Compound, Case, Functional, Remark, "log10 of the net rate per site in s⁻¹ at 150 °C, ignoring competing reactions", "log10 of the net rate per site in s⁻¹ at 250 °C, ignoring competing reactions", "log10 of the net rate per site in s⁻¹ at 350 °C, ignoring competing reactions"
"methylated amorphous SiO2 (a model of SiOCH), with 2.8 Si-CH3 and 1.4 OH per nm²", "reaction Ru(PhEt)(Et-chd) → Ru(PhEt)* + Et-chd (Ru(PhEt)(Et-chd) = (1-ethyl-1,4-cyclohexadiene)(ethylbenzene)ruthenium) at a full inhibitor layer of butylphosphonic acid (bound by BuPO3H2 + OH* → PC4H10O3* + H2O; 0.7 per nm²), 1.45 nm² cell, gas at 10 Pa", transition-state theory on optB88-vdW//r2SCAN+rVV10, not checked against measurements; no saddle was found; one patch of a glass that a learned potential made; the products lie above the transition state; the slab may have a lower form; with estimated vibrations, -36.6, -29.6, -24.8